First-principles data

Y6Fe4AgAu (No. 139)
functional: HSEsol
remark: doubtful: it relaxed to a cell whose proportions differ from the given one's by over 8%
near-Fermi-level density of states (DOS, window half-width ≈ 0.4 eV): 0.574 states/eV per atom
spin polarization P close to the Fermi level: -11.01 %
largest local magnetic moment (spin contribution): 3.439 Bohr magnetons

Mn2Fe2Pt4Ni5 (No. 8)
functional: PBEsol
near-Fermi-level density of states (DOS, window half-width ≈ 0.4 eV): 0.955 states/eV per atom
spin polarization P close to the Fermi level: -12.36 %
largest local magnetic moment (spin contribution): 3.273 Bohr magnetons

TiNbRh6In4 (No. 65)
functional: r2SCAN+SOC
near-Fermi-level density of states (DOS, window half-width ≈ 0.4 eV): 0.631 states/eV per atom

Nb4MnRu (No. 38)
functional: r2SCAN
near-Fermi-level density of states (DOS, window half-width ≈ 0.4 eV): 0.628 states/eV per atom
energy relative to the Pmmn ordering: 1.195 meV atom⁻¹

SnV2S6 (C2/m), spins ferromagnetic
functional: rev-vdW-DF2
remark: doubtful: the average over energy may be far from the value at the Fermi level itself, and can even change the other way
near-Fermi-level density of states (DOS, window half-width ≈ 0.4 eV): 0.532 states/eV per atom

Mo2IrNiSi2 (No. 216)
functional: vdW-DF
near-Fermi-level density of states (DOS, window half-width ≈ 0.4 eV): 0.973 states/eV per atom

Gd2Mn2O7 (C2/m), -1.2% uniaxial strain along [100]
functional: r2SCAN
near-Fermi-level density of states (DOS, window half-width ≈ 0.4 eV): 0.212 states/eV per atom
spin polarization P close to the Fermi level: 100 %
largest local magnetic moment (spin contribution): 6.780 Bohr magnetons
strain energy E_s: 0.847 meV atom⁻¹
uniaxial stress σ (positive in tension): -1.523 GPa

MoVSeTe3 (No. 156)
functional: r2SCAN+rVV10
near-Fermi-level density of states (DOS, window half-width ≈ 0.4 eV): 0.321 states/eV per atom
spin polarization P close to the Fermi level: 33.27 %
largest local magnetic moment (spin contribution): 1.294 Bohr magnetons

HfMn3Ga8 (No. 156)
functional: MS1
near-Fermi-level density of states (DOS, window half-width ≈ 0.4 eV): 0.437 states/eV per atom
spin polarization P close to the Fermi level: -13.37 %
largest local magnetic moment (spin contribution): 3.949 Bohr magnetons

Ba3SrNi2Sb2O12 (P-4m2)
functional: r2SCAN+rVV10
remark: doubtful: a missing or small moment may come from starting with too little spin, or none
near-Fermi-level density of states (DOS, window half-width ≈ 0.4 eV): 0.177 states/eV per atom

UCu4Al8 (No. 139)
functional: HSE06
near-Fermi-level density of states (DOS, window half-width ≈ 0.4 eV): 0.348 states/eV per atom
spin polarization P close to the Fermi level: 26.10 %
largest local magnetic moment (spin contribution): 2.112 Bohr magnetons

Pd4Al3Ga3 (Pm), Pm order with 50% unlike pairs
functional: PBEsol
near-Fermi-level density of states (DOS, window half-width ≈ 0.4 eV): 0.259 states/eV per atom
energy relative to the P2/c ordering: 1.765 meV atom⁻¹

MoTa3Co7Cu (No. 156)
functional: r2SCAN
near-Fermi-level density of states (DOS, window half-width ≈ 0.4 eV): 1.012 states/eV per atom
spin polarization P close to the Fermi level: -15.01 %
largest local magnetic moment (spin contribution): 1.505 Bohr magnetons

Y4Ir7Pb6 (No. 229), +1% uniaxial strain along [001]
functional: r2SCAN
near-Fermi-level density of states (DOS, window half-width ≈ 0.4 eV): 0.379 states/eV per atom
strain energy E_s: 1.248 meV atom⁻¹
uniaxial stress σ (positive in tension): 1.895 GPa

Co5NiSn6 (No. 65)
functional: PBEsol
near-Fermi-level density of states (DOS, window half-width ≈ 0.4 eV): 0.765 states/eV per atom
spin polarization P close to the Fermi level: -29.37 %
largest local magnetic moment (spin contribution): 0.613 Bohr magnetons

Ni3Ag6InSb (No. 8)
functional: HSE06
near-Fermi-level density of states (DOS, window half-width ≈ 0.4 eV): 0.315 states/eV per atom